[DFT-r2SCAN] interfacial Zr at coincident Ru(0001)/3C-SiC(111) (Si-terminated), Γ = 1/0.76 atoms/nm², 4:3 interface supercell, twisted by 30°, SiC lattice strained 1.4% and 1.4% (remark: this method missed its lab check; an idealized interface, with no sites tried inside the SiC; a lower, rearranged form on a fracture surface isn't counted): ΔW_sep per solute atom (Rice-Wang), solute on the Ru fracture surface, negative for embrittlement = 0.25 eV, ΔW_sep per unit area, solute staying with the Ru slab on separation = 0.05 J m-2